* the gas-phase reaction SiH3(nBu) → SiH2 + butane: transition-state theory on CCSD(T)//PBE0-D3(BJ) (remark: not checked against measurements) log10(k∞/s⁻¹) at 200 °C -18.4, log10(k∞/s⁻¹) at 300 °C -12.8, log10(k∞/s⁻¹) at 400 °C -8.8